DFT results

When the Ge_Al–C_O pair in corundum (Al2O3) (charge 0, spin 1/2, about C1 symmetry, nucleus: O with 4 Al at 1.86 to 1.99 Å, 2.74 Å from the atom with the most spin, mean of 2 alike) is calculated with HSE06, the smallest-magnitude principal value of the ¹⁷O hyperfine tensor is -20.3 MHz, the ¹⁷O principal hyperfine coupling constant (middle by magnitude) is -20.3 MHz, the ¹⁷O HFC principal value Aii (greatest in magnitude) is -38.5 MHz and the A_iso^core(¹⁷O) is 4.44 MHz.
When a Ga atom (bonded to 5 O; 3.28 Å from the defect) at an O vacancy holding two H (charge +2; as one H on metal and a hydroxyl; the missing O was bonded to 3 In and 1 Zn; nearest metals In at 2.1 Å, In at 2.3 Å, Zn at 2.3 Å, In at 2.6 Å and Ga at 3.3 Å) in amorphous 4:1:1 indium-gallium-zinc oxide is calculated with LAK on r²SCAN geometries (remark: such values missed their lab check; a learned potential made the glass; the sign means little, as η is near 1), the ⁷¹Ga quadrupolar coupling constant C_Q is -16.4 MHz.
We ran PBEsol (partly with r²SCAN force constants) + T-matrix and Boltzmann transport on a Cr_Ga center in α-GaN (neutral charge state, spin moment 3 μB, defect density 1×10²⁰ cm⁻³, orientationally averaged) (remark: the same calculation in r2SCAN missed its lab check; leaves out scattering by the defect's spin or reorientation; from a small supercell, whose images affect the defect strongly; the force constants are rough; sensitive to a small gap between the defect's levels) and found that its drop in κ_lat at T = 300 K is 54 % and its additional thermal resistivity at 300 K is 5.3 m K/kW.
We ran LAK with a full core hole on r²SCAN geometries on an O atom (of a hydroxyl; neighbours Ga at 1.90 Å (which has 4 O), Ga at 1.95 Å (5 O); H at 0.967 Å; 0.97 Å from the defect) at interstitial H (charge +1; as a hydroxyl; nearest metals Ga at 2.4 Å, Ga at 2.5 Å, Zn at 2.9 Å, In at 3.1 Å and Ga at 3.2 Å) in amorphous In-Ga-Zn oxide (In:Ga:Zn = 1:2:1) (remark: such values missed their lab check; a learned potential made the glass) and found that its O K-edge onset energy relative to that of the same atom in the defect-free cell is 1.35 eV and its ΔE_centroid (O K-edge XAS, relative to the same atom without the defect) is 1.06 eV.
When the band of the bend of OH bonded to Si (mixed with the Si-O stretch of OH bonded to Si; the higher in wavenumber of 2 such; one mode per cell) at the reacting site after the step O-HfCl3* + HCOOH → O-HfCl2(O2CH)* + HCl (earlier: HfCl4 binds at O-H and loses Cl as HCl) on α-cristobalite SiO2(101) with 4.9 single silanols per nm² (1.6 nm² cell) is calculated with rev-vdW-DF2 (remark: such values missed their lab check in r2SCAN+rVV10; the product may have lower forms), the harmonic frequency is 995 cm⁻¹.
When a Si atom (in SiH2; bonded to 2 H, and to 3 Al of the surface) of the adsorbed product of the step SiH2Cl* → SiH2* + Cl* (earlier: SiH2Cl2 dissociates at its bond to Cl) on bare Al(111) (coverage 0.91 per nm²) is calculated with PBEsol ΔSCF on r²SCAN+rVV10 geometries (remark: its lab check passed, but had no case like this; the product may have lower forms), the Si 2p3/2 core-level binding energy relative to EF (calibrated against one experimental peak) is 99.41 eV.
We ran r2SCAN on Li diffusion via vacancies in VN (space group No. 187) (V-site substitutional–vacancy pair, vacancy also on the V site) (remark: this method missed its lab check; a structure wasn't relaxed in its final electronic state) and found that its activation energy of diffusion at a fixed vacancy concentration is 1.67 eV.
We ran r²SCAN + T-matrix and Boltzmann transport on Pb on In's site in ZnInGaO4 (space group R3m) (ordered model, charge +1, no free-carrier scattering, 1e20 defects/cm³, averaged over directions) (remark: this method missed its lab check on dopants that give free carriers; the defect's scattering is probably a little low; the real, disordered material conducts heat much less well; probably a little high, from the phonon mesh) and found that its drop in κ_lat at T = 300 K is 12 % and its additional thermal resistivity at 300 K is 5.7 m K/kW.
We ran harmonic transition-state theory on optB88-vdW//rev-vdW-DF2 on the surface reaction Si3H8* → SiH3SiH2SiH2* + H* over NiSi(111) (Ni/Si termination) at an acac coverage of 1.9 per nm² (1.54 nm² cell, acac: acetylacetonate) (remark: the same calculation in rev-vdW-DF2 missed its lab check on clean surfaces' barriers; an adsorbed state may be short-lived) and found that its lg(k_fwd/s⁻¹) at 200 °C is 8.7, its lg(k_fwd/s⁻¹) at 300 °C is 9.4 and its lg(k_fwd/s⁻¹) at 400 °C is 9.9.
When V_O near the interface of orthorhombic HfO2 with its (100) face on amorphous SiO2 (5.0 Å into the amorphous SiO2 from interface 1, total charge 0, reaction: Si-Si + a free H atom → Si• + H-Si, or a bridge of H) is calculated with LC-ωPBE (remark: one path at one site in one model; an end point may not be fully relaxed; may include a change elsewhere in the stack; the path dips below its end; not checked against measurements), the reaction energy (negative = exothermic) is -1.25 eV.
We ran r²SCAN+rVV10 on the reaction Si-O + H2 → Si-H + H-O of one molecule with one Si-O bond in borosilicate glass with an atomic ratio B:Si = 4:15 (modeled as Si30B8O72) (at one 1.62 Å bond picked for a low transition state, with the attacked Si bonded to 4 O, and the leaving O to 1 B and 1 Si at an angle of 136° to the bond, in the product) (remark: the glass is a bond-switching model) and found that its q_Bader(attacked Si) is 3.12 e, its leaving O Bader charge is -1.44 e, its QTAIM charge of the molecule's attacking H atom is -0.66 e and its Bader charge of the transferred hydrogen is 0.64 e.
We ran PBEsol on rescaled r²SCAN geometries on a single O atom inserted into amorphous Ti47N33O20 (single cell, lowest-energy site, Ti neighbors at 1.97, 1.98, 2.08 and 2.19 Å, no ZPE) (remark: not checked against measurements; the glass itself settled at a site, which makes this unsure; a most stable site has a host atom moved to another place, and a lower one may have been missed; a learned potential made the glass) and found that its energy change per atom on dissolving from triplet O2 gas into the most stable site is -5.05 eV.